DFT results

Cs3 Er2 Ho1 Te6 in C2/m, no. 12
functional: r2SCAN+rVV10
heat of formation: -1.65 eV/atom

C10H10N2O4 in P-1, no. 2
functional: r2SCAN+rVV10
heat of formation: -0.26 eV/atom